Crystal & Space group & System & Theory & Remark & Result \\
\hline
amorphous indium gallium oxide with an atomic In:Ga ratio of 3:1 & - & Ga atom (bonded to 4 O; 3.74 Å from the defect) at an O vacancy holding one H (charge -1; as H on metal; the missing O was bonded to 3 In and 1 Ga; nearest metals Ga at 1.3 Å, In at 1.7 Å, In at 2.6 Å, In at 2.6 Å and In at 3.7 Å) & DFT-r2SCAN & not checked against measurements; a learned potential made the glass; metals trap two of the electrons, and in HSE06 such forms are almost never as stable as charge +1; without the cell's charged background, about 0.2 eV higher per unit of positive charge; with the core hole its sign may differ & Ga 1s binding energy shift in the initial-state approximation, relative to the Ga mean in the pristine film 0.48 eV; initial-state Ga 1s core-level shift (CLS) from the same atom's binding energy in the pristine structure 0.21 eV \\
CSi & P6$_{3}$mc & substitutional O on the C site at the Si core of the basal 30° Shockley partial dislocation, 4H polytype, Burgers vector 1/3⟨1-100⟩, line along ⟨11-20⟩, glide plane (0001), core structure: glide set, with its core atoms paired along the line, one defect per 12.3 Å of line & DFT-r2SCAN & - & shortest bond length of O at the dislocation core in the +1 charge state 1.81 Å; Loewdin partial charge of the oxygen atom at the dislocation core, for overall defect charge +1 -0.72 e; local magnetic moment of O at the dislocation core, charge state +1 (Hirshfeld partitioning) 0.07 μ_B; separation between the most favourable binding site and the centre of the dislocation core in charge state +1 3.1 Å; excess Voronoi cell volume in the defect-free core at its preferred segregation site (charge state +1) 7.5 % \\
the Σ67 (337)[1-10] symmetric tilt grain boundary in diamond-cubic Si & - & - & DFT-HSE06 & not checked against measurements; a lower structure may exist; may depend on the cell's size & interfacial energy of the grain boundary 0.610 J m⁻² \\
amorphous In-Ga-Zn oxide (In:Ga:Zn = 2:1:1) & - & O atom (bonded to 1 In and 2 Ga at 1.82 to 2.21 Å), defect-free, quenched sample 1 & LAK on r2SCAN geometries & such values missed their lab check; a learned potential made the glass & oxygen-17 quadrupolar coupling C_Q 4.90 MHz \\
Si at the coincidence interface of Ir(111) with β-Si3N4(0001) & - & substituting on the most open Ir site, one solute atom per 1.60 nm², matched at 25:3 surface cells, rotated by 30°, Si3N4 strained by 3.2% and 3.2% & DFT-r2SCAN & not checked against measurements; an idealized interface, with no sites tried inside the Si3N4 & segregation energy from substitutional solution in bulk iridium (negative when the solute is bound) -1.04 eV \\
zinc-blende GeSi & F-43m & interstitial P, ordered model, charge +1, no free-carrier scattering, 1e20 defects/cm³ & r2SCAN + T-matrix and Boltzmann transport & this method missed its lab check on dopants that give free carriers; the real, disordered material conducts heat much less well; rough, as an atom is too loosely held to be harmonic & phonon thermal conductivity at 200 K 74.8 W m⁻¹ K⁻¹; phonon thermal conductivity at 400 K 41.9 W m⁻¹ K⁻¹; phonon thermal conductivity at 600 K 31.2 W m⁻¹ K⁻¹ \\
EtSH adsorbed on bare β-Ga2O3(010) & - & not dissociated, surface concentration 0.73E14 cm-2 & RPBE-D3//r2SCAN+rVV10 & not checked against measurements; the surface is metastable, as it has a lower form; at best metastable, as a reacted form is lower in r2SCAN+rVV10 & adsorbate binding energy E$_{b}$ (more negative = stronger binding) -1.40 eV \\
SiO$_{2}$(101) surface (α-cristobalite) bearing 4.9 OH/nm² as single silanols & - & reaction O-Mo(NMe2)3* → O-MoH(NMe2)2* + MeN=CH2 (β-hydride elimination; following O-H* + Mo(NMe2)4 → O-Mo(NMe2)3* + HNMe2; the grafted Mo is bonded to one O of the surface), lateral cell area of 1.63 nm² & r2SCAN+rVV10 & a structure isn't fully relaxed & Mo-H bond length of the newly formed bond in the product 1.72 Å \\